Calculations on a sheet of WMoS4 (-1% biaxial strain in its plane) with DFT (PBE) yield a valence band maximum below the vacuum level of 5.8 eV.
With PET-OMat-S+D3(BJ) (machine-learned potential), we obtain for AlGaInSb3 (P3m1) (-1.2% biaxial strain in the (0001) plane) an energy difference ΔE with respect to the unstrained lattice of 2.755 meV per atom and a direction-averaged in-plane stress σip (positive for tension) of -1.222 GPa.
Calculations on InAlAsBi (Pmm2) (+3.6% shear strain between [010] and [001]) with DFT (r2SCAN) yield an energy difference ΔE with respect to the unstrained lattice of 3.881 meV per atom and a shear stress of 1.147 GPa.
With hybrid DFT (HSE06), we obtain for 2H-CuAlO2 (P63/mmc) a calculated min. direct gap of 4.066 eV.
Calculations on CdFe5Y5 (Cmcm) with DFT (PBE) yield a cell length a of 4.288 Å, a b of 10.24 Å and a unit-cell parameter c of 20.75 Å.
With DFT (LDA), we obtain for a sheet of YVS6 (+2.4% biaxial strain in its plane) (remark: doubtful: the average over energy may be far from the value at the Fermi level itself, and can even change the other way) an electronic density of states near the Fermi level (within about 0.2 eV) of 0.373 states/eV per atom.
With DFT (PBE), we obtain for a 2D sheet of Sn2TiSSe5 a cell length a of 3.693 Å, a b of 19.84 Å, a mean nearest-neighbour distance of 2.613 Å and a distance between the outermost atomic planes of 3.198 Å.
Calculations on InB2N3 (Fmm2) with MACE-MPA-0 (machine-learned potential) (remark: doubtful: it includes the strain energy of another functional's geometry) yield a heat of formation of -0.5 eV per atom.
With RPBE, we obtain for ZrN (P6_3/mmc) an electronic density of states near the Fermi level (within about 0.2 eV) of 0.264 states/eV per atom.
Calculations on Ni5Ge2Al3 (P4/mmm) with PET-OMat-S (machine-learned potential) yield a bulk modulus B0 of 144 GPa.
With DFT (PBEsol), we obtain for Cd2Sn2MgS5 (Imm2) (+1.6% biaxial strain in the (010) plane, other dimensions held) an electronic density of states near the Fermi level (within about 0.2 eV) of 0.136 states/eV per atom, an energy difference ΔE with respect to the unstrained lattice of 5.226 meV per atom and a direction-averaged in-plane stress σip (positive for tension) of 2.585 GPa.
With DFT (LDA), we obtain for CuLiCl2 (R-3m) a calculated band gap Eg of 1.8 eV.